First-principles data

r²SCAN+rVV10 predicts that Ag3InBi2 [Cmcm] has a magnetic moment of 0.00 μB/atom.
r2SCAN gives Ba4Ti3O10 [Fmm2] a magnetic moment of 0.00 μB/atom.
r2SCAN gives YAu [Cmcm] a magnetic moment of 0.00 μB/atom.
HSE06 gives Ba2HfO4 [I4/mmm] a magnetic moment of 0.00 μB/atom.
HSE06 predicts that KNaSrNb6Cl18 [R3] has a magnetic moment of 0.00 μB/atom.
HSE06+D3 gives Bi2In4Te9 [P2_1/m] a magnetic moment of 0.00 μB/atom.
r2SCAN gives CuScW2O8 [P2/c] a magnetic moment of 0.00 μB/atom.
r²SCAN+U predicts that Rb2MnV2O7 [P4_2/mnm] has a magnetic moment of 0.00 μB/atom.